Calculated properties

compound, case, method, remark, barrier height from the adsorbed reactant to the transition state [eV]
reaction Ir(C2H4)2(Cp)* → Ir(cyclo[CCHCHCHCH])(C2H4)2* + H* on Ir(211) precovered with 1.6 (Cp) per nm², 1.82 nm² cell, optB88-vdW//rev-vdW-DF2, "the same calculation in rev-vdW-DF2 missed its lab check on clean surfaces' barriers; an adsorbate's ring lies on the surface, and has nearly left its metal", 0.63
reaction Rh(CH2CHCHCH2)(Cp)* → Rh(cyclo[CCHCHCHCH])(CH2CHCHCH2)* + H* on Rh(111) precovered with 1.9 (Cp) per nm², 1.57 nm² cell, r2SCAN+rVV10//rev-vdW-DF2, "the same calculation in rev-vdW-DF2 missed its lab check on clean surfaces' barriers; an adsorbate's ring lies on the surface, and has nearly left its metal; an adsorbed state may be short-lived; the slab's lower magnetic state isn't used", 0.44